DFT-r2SCAN run on Li3ScHfO5 (Cm) finished: crystallographic density Dx = 5.27 g/cc, decomposition energy (negative if stable) = 6 meV/atom, cohesive energy = 6.03 eV per atom
r2SCAN+rVV10 run on InGaS3 (R3m) finished: crystallographic density Dx = 4.23 g/cc, decomposition energy (negative if stable) = 22 meV/atom, cohesive energy = 3.76 eV per atom